| Crystal | Symmetry | Method | Formation energy [eV/atom] |
|---|---|---|---|
| Tb5Ag2Bi | I4/mcm | r²SCAN | -0.45 |
| CaZrN2 | R-3m | r2SCAN+rVV10 | -1.84 |
| MgScAlO4 | P2/m | r²SCAN | -3.39 |
| cubic lanthanum titanium trioxide | - | r²SCAN | -3.49 |